DFT results

EAM (force field) predicts that Fe2CoPd [P4/mmm] has an incompressibility of 156 GPa. TPSS predicts that Sc6AlInN8 [P2] (remark: doubtful) has an electron effective mass m* of 0.34 m0. DFT-PBE gives the neutral point defect V_Zn in chalcopyrite zinc germanium diarsenide (32-atom cell) an average outward relaxation of the first-neighbor shell around the defect of -0.245 angstrom and a maximum displacement of a host atom from its unrelaxed position of 0.256 angstrom. MACE-MPA-0 (machine-learned potential) gives a neutral O interstitial in InAu7O4 [C2/m] (36-atom cell, from the pure elements) a formation enthalpy of -1.74 eV. PBE+D3(BJ) gives a two-dimensional crystal of ordered W0.5Mo0.5Se2 [Pmmn] (1 layer) an energy of cleavage of 0.57 J/m². DFT-PBE gives N substituting for O (site 1 of 5) in TaNbO5 [Pmc21] (10% N) a total spin magnetic moment of the cell of 1 μB and a highest spin magnetic moment among all atomic sites of 0.617 μB. DFT-r2SCAN gives the (010) surface of PtPdTe4 [P21/c] (6.8 Å film) (remark: doubtful: this method may have relaxed the cell to another structure than the given one) a specific surface energy of 0.18 J/m². WC gives zinc-blende SnC [F-43m] (remark: doubtful: it includes the strain energy of another functional's geometry) an E_form of 0.81 eV atom⁻¹. SevenNet-l3i5+D3(BJ) (machine-learned potential) gives the monoclinic zirconium oxide (001) surface [P2_1/c] (5.2 Å film) a specific surface energy of 1.37 J/m². As measured, ZrO2 (monoclinic, P21/c) has a mean surface energy of 1.9 J/m² (surface enthalpy, derived from calorimetric data). DFT-PBEsol gives the PtSeTe (11-20) surface [P3m1] (7.9 Å film) a vacuum work function of 4.99 eV. DFT-PBEsol gives the ordered Ga0.5Al0.5N (100) surface [Pmn2_1] (6.3 Å film) an EA of 3.61 eV. DFT (LDA) gives a (001)-oriented surface of Bi2Se3 (bismuth triselenide) [Pnma] (11.4 Å film) an EA of 4.59 eV.